{"formula": "Rb4PaO5", "sg": "I4", "xc": "r2SCAN", "mean atomic volume [Å^3/atom]": 21}
{"formula": "Cs5Am2S4AtCl8", "sg": "Immm", "xc": "r2SCAN+rVV10", "absolute local spin moment on Am including SOC [Bohr magnetons]": 5.31, "absolute local spin moment on S including SOC [Bohr magnetons]": 0.16}
{"formula": "WRe3Be8", "sg": "P3m1", "xc": "r2SCAN", "mean interband ε″ (800–2500 nm)": 40}
{"formula": "C12H28N4O2P2", "sg": "P-1, triclinic", "xc": "r2SCAN+rVV10", "mean atoms-in-molecules (AIM) basin volume for C [Å3]": 10.2, "mean atoms-in-molecules (AIM) basin volume for H [Å3]": 6.6, "mean atoms-in-molecules (AIM) basin volume for P [Å3]": 3.8, "mean atoms-in-molecules (AIM) basin volume for O [Å3]": 17.9, "mean atoms-in-molecules (AIM) basin volume for N [Å3]": 11.9}